Computed values

Sn2Ge5Si [Ama2] was studied in PBE+D3, where its atomic volume equals 26.6 A^3/atom.

molybdenum rhenium sulfide (MoReS4) [Pm] was studied in r2SCAN+D3(BJ), where its atomic volume equals 17.7 A^3/atom.